We ran LDA on a two-dimensional crystal of ordered GaTe0.5Se0.25S0.25 (uniaxial ε = -2% along the shortest lattice translation) and found that its ionization energy is 5.38 eV. We ran optB88-vdW on a sheet of GeSb2SeTe3 (remark: doubtful) and found that its ionization energy is 4.85 eV. When a two-dimensional crystal of GeBiSbTe4 is calculated with revPBE (remark: doubtful), the ionization energy is 5.16 eV. We ran SCAN on a two-dimensional crystal of ordered W0.5Mo0.5S2 (uniaxial ε = -1.5% along the shortest lattice translation) and found that its ionization energy is 6.06 eV. We ran HSE06@PBE on a two-dimensional crystal of molybdenum telluride MoTe2 and found that its ionization energy is 4.92 eV. When a two-dimensional crystal of ScTeCl (fixed GaTeCl cell) is calculated with PBEsol, the ionization energy is 7.14 eV. We ran LDA on a sheet of Ga6Se5S and found that its ionization energy is 5.90 eV. When a two-dimensional crystal of lead selenide PbSe (fixed SnSe cell) is calculated with PW91 (remark: doubtful: a control may not isolate what it is meant to, or may not be quite as described), the ionization energy is 4.30 eV. We ran PBE on a two-dimensional crystal of SnBiSbSe4 (remark: doubtful) and found that its ionization energy is 5.52 eV. We ran HSE06@PBE on a two-dimensional crystal of ordered In0.5Ga0.5Te and found that its ionization energy is 5.71 eV. We ran HSE06 on a two-dimensional crystal of zirconium sulfide ZrS2 (uniaxial ε = +2% along the shortest lattice translation) and found that its ionization energy is 7.05 eV. We ran HSE06@PBE on a two-dimensional crystal of zinc chloride ZnCl2 (-1% in-plane biaxial strain) and found that its ionization energy is 8.89 eV. When a two-dimensional crystal of Hf3S5Se is calculated with PBE, the ionization energy is 6.14 eV. We ran RPBE on a two-dimensional crystal of HfSeTe (+4.8% in-plane biaxial strain) (remark: doubtful) and found that its ionization energy is 5.11 eV. When a two-dimensional crystal of MoSSe (-1% in-plane biaxial strain) is calculated with HSE06@PBE (remark: doubtful), the ionization energy is 5.50 eV. We ran HSE06@PBE on a two-dimensional crystal of cadmium tin oxide CdSn3O4 (+2% in-plane uniaxial strain perpendicular to the shortest lattice vector) (remark: doubtful) and found that its ionization energy is 5.12 eV. When a sheet of Bi2S3 (on the lattice of Bi2Se3) is calculated with PBEsol, the ionization energy is 6.47 eV. We ran PW91+SOC on a two-dimensional crystal of LaYGeI2 (remark: doubtful) and found that its ionization energy is 4.79 eV. When a two-dimensional crystal of GaTeCl is calculated with PBE, the ionization energy is 6.62 eV. When a two-dimensional crystal of lead oxide PbO is calculated with HSE06, the ionization energy is 5.27 eV. We ran PBEsol on a two-dimensional crystal of lead bismuth telluride PbBi2Te4 and found that its ionization energy is 5.38 eV. When a sheet of Hf3ZrSSe7 is calculated with PBE, the ionization energy is 5.63 eV. When a two-dimensional crystal of ordered WS1.5Se0.5 is calculated with PBEsol (remark: doubtful), the ionization energy is 5.35 eV. When a two-dimensional crystal of Ge4NH4Br is calculated with revPBE (remark: doubtful), the ionization energy is 4.49 eV.